PBE+D3(BJ) run on TaSnS2Se2 [No. 187] finished: volume = 22 A^3/atom
DFT (LDA) run on ZnGePAs [No. 24] finished: calculated lowest direct bandgap = 0.366 eV
TPSS run on TaVS5 [No. 63], at 6 GPa finished: DOS within ~0.4 eV of EF = 0.421 states/eV per atom
DFT-PBEsol run on CdCoSeTe [No. 8], constrained to the CdMnSeTe lattice finished: avg. NN distance rNN = 2.508 angstrom, mean Co-site bond distance (CN = 4) = 2.556 angstrom
DFT-r2SCAN run on CuO [No. 129] finished: DOS within ~0.2 eV of EF = 0.467 states/eV per atom, average Fermi velocity = 5.036 10⁵ m/s
PET-OMat-S (machine-learned potential) run on MnNbGa2 [No. 31] (remark: not the ground state) finished: B0 = 129 GPa
DFT-PBEsol run on CaHoPd2 [Fm-3m], +3% biaxial strain in the (001) plane, other dimensions held (remark: not the ground state; doubtful) finished: total density of states (TDOS) at EF = 2.452 states/eV per atom
MS2 run on GeTiO4 [No. 4], constrained to the GeSiO4 lattice finished: calculated bandgap energy = 4.5 eV
DFT-PBEsol run on TaNb3O8 [No. 12], at 15 GPa finished: DOS within ~0.4 eV of EF = 0.402 states/eV per atom
DFT-PBE run on Cu2NiSn [Amm2], -2% biaxial strain in the (001) plane finished: DOS within ~0.2 eV of EF = 0.439 states/eV per atom
DFT-PBEsol run on α-MgSO4, +1.6% strain applied along the [010] axis finished: calculated bandgap energy = 5.6 eV
LDA (VWN) run on Ta2Nb2CN3 [No. 123], at 8 GPa finished: DOS within ~0.2 eV of EF = 0.466 states/eV per atom
PBE+D3 run on Bi6TeSe5 [No. 156] finished: volume = 31 A^3/atom
DFT-PBE run on Cu2FeGeS4 [I-42m] (remark: not the ground state) finished: cell length a = 5.332 angstrom, cell length c = 10.57 angstrom, crystallographic density Dx = 4.241 g/cm^3, avg. NN distance rNN = 2.300 angstrom, shortest center-to-vertex distance in the Fe coordination polyhedron = 2.301 angstrom, maximum distance from Fe to its first-shell neighbors = 2.301 angstrom [experiment: a = 5.33, c = 10.528 Å (stannite, 300 K), density 4.26 g/cm³ (tetragonal, X-ray density)]
DFT-r2SCAN run on SnGe2SiO8 [C2/m] finished: cell length a = 8.782 angstrom, unit-cell parameter b = 5.852 angstrom, cell length c = 4.470 angstrom, crystallographic density Dx = 6.073 g/cm^3, avg. NN distance rNN = 1.841 angstrom, angle between the a and c axes of the conventional cell = 91.04 degrees
DFT-r2SCAN run on Mn2Fe2N [No. 65] finished: net magnetization = 2.1 μB/atom